Calculated properties

PBE0@PBE run on ordered Ga₀.₇₅Al₀.₂₅P [Amm2], +1.5% biaxial strain parallel to (001) finished: calculated E_gap = 2.65 eV
HSE06@PBE run on SrMgS₂ [R3̄m], uniaxial strain ∥ [112̄0]: +2%, transverse dimensions constant finished: calculated E_gap = 3.74 eV
PBE run on SnGeO4 [Cmmm] finished: cell parameter a = 6.527 Å, b = 6.645 Å, c lattice constant = 3.087 Å, crystallographic density Dx = 6.334 g/cm3, mean nearest-neighbor separation = 1.952 Å, shortest O nearest-neighbour distance = 1.909 Å
PET-OMat-S (machine-learned potential) run on BaHg₂SnSe₄ [I222] (remark: without LO-TO splitting) finished: highest Γ-point phonon frequency = 212 cm⁻¹